r2SCAN run on V2MoCr (Fm-3m), -0.75% uniaxial strain along [110] finished: density of electronic states g(E) within roughly 0.2 eV on either side of the Fermi level = 0.838 states/eV per atom, average Fermi velocity = 5.097 10⁵ m/s
r2SCAN run on Ti4Ta4CrMo (P-1) finished: mass density = 10.60 g/cm³, mean nearest-neighbor separation = 2.654 angstrom, unit-cell parameter a = 5.365 angstrom, lattice parameter b = 5.369 angstrom, c = 6.332 angstrom, average distance between Mo and its 8 nearest neighbours = 2.684 angstrom
LDA run on CrIr3 (Pm-3m), +1.5% biaxial strain in the (110) plane, other dimensions held finished: density of electronic states g(E) within roughly 0.2 eV on either side of the Fermi level = 0.764 states/eV per atom, average Fermi velocity = 5.319 10⁵ m/s, electron spin polarization in an energy window around E_F = 38.06 %, largest atomic spin magnetic moment = 1.460 Bohr magnetons, E_strain = 16.12 meV/atom, half-trace of the in-plane stress tensor (compression negative) = 12.66 GPa
PBEsol run on Cd2Zn3Te5 (I-4m2) (remark: doubtful) finished: total (electronic + ionic) dielectric constant = 11.8
HSE06 run on Ba3CoO6 (C2/m) (remark: doubtful) finished: calculated bandgap energy = 0.30 eV
PBEsol run on NbNi2Al3 (P4/mmm) finished: lowest q = 0 optical phonon frequency ν_opt (minus sign if imaginary) = 128.2 cm^-1, phonon-limited basal-plane resistivity at 300 K = 13.01 uOhm cm, phonon resistivity ρ_ph parallel to c at T = 300 K = 13.64 uOhm cm, electron-phonon interaction constant lambda = 0.296, 300 K electron mean free path = 11.51 nm
CHGNet 0.3.0 (machine-learned potential) run on ZnVAlO4 (Imma) finished: Voigt–Reuss–Hill shear modulus = 42.89 GPa, VRH-averaged elastic modulus E = 116.9 GPa, Poisson's ratio ν_H in the Hill approximation = 0.362, v_L (polycrystal) = 6.518 km/s, transverse elastic wave velocity in the polycrystal = 3.027 km/s, Debye temperature from elastic constants = 463.4 K
r2SCAN run on TaTi3C4 (Cmmm) finished: formation energy = -1.02 eV atom⁻¹